Calculated properties

monoclinic As$_{2}$Se$_{3}$ (P2$_{1}$/c), Au$_{\mathrm{As}}$ defect, 4e position, CN = 3 (Se), average neighbour distance 2.43 Å; r2SCAN+rVV10 with HSE06 band edges; lowest charge state that is stable -2 e